| crystal | system | theory | remark | result |
|---|---|---|---|---|
| amorphous InGaZnO₄ generated with a cooling rate of 270 K/ps | In atom (bonded to 5 O at 2.05 to 2.32 Å), non-defective cell, melt-quench realization 6 | HSE06 on r²SCAN geometries | such values missed their lab check, which had only other elements; a learned potential made the glass | QCC C_Q for In-115 -268 MHz |
| atomic O adsorbed on α-quartz SiO2(0001) with 9.7 geminal silanols per nm² | θ = 0.70 nm⁻² | rev-vdW-DF2//r²SCAN+rVV10 | the same calculation in r2SCAN+rVV10 missed its lab check; at best metastable, as a reacted form is lower in r2SCAN+rVV10; a bond of the surface opens | adsorbate binding energy Eb (more negative = stronger binding) -1.45 eV; adsorption energy using one-half the total energy of free O₂ as the zero 1.63 eV |